Q: What does r2SCAN+rVV10 give for LiIn4Cl5 (I4/m)?
A: The mean electron effective mass is 0.28 electron masses.

Task: estimate the r2SCAN+rVV10 result for Y3SnSe2 (C2/c).
Answer: field gradient Vzz (Sn) -1.15 ×10²¹ V/m² and field gradient's asymmetry (Sn) 0.48

Q: What does r2SCAN give for ZrCoAl4 (Pmma)?
A: The volume is 15.7 Å³ per atom.

Task: estimate the r2SCAN result for AgInTeS4 (Imma).
Answer: mean Bader basin volume (Ag) 23.0 Å³, mean Bader basin volume (In) 15.2 Å³, mean Bader basin volume (Te) 20.3 Å³ and mean Bader basin volume (S) 26.8 Å³

Q: What does r2SCAN+U give for Ni2V3W(PO4)6 (P1)?
A: The hole mass (at 4° from c) is 9.7 m_e and the hole mass (at 25° from [11−1]) is 27 m_e.

Q: What does r2SCAN give for K2Pd2NpS4 (C2/m)?
A: The formation energy is -1.24 eV per atom.

Q: What does r2SCAN+rVV10 give for the 193Ir Mössbauer spectrum of Ba6IrTe2I3 (C2/m)?
A: The isomer shift against Ir metal (Ir) is 2.88 mm/s.

Q: What does r2SCAN give for Bi6RuO12 (P-1)?
A: The bulk modulus is 81 GPa.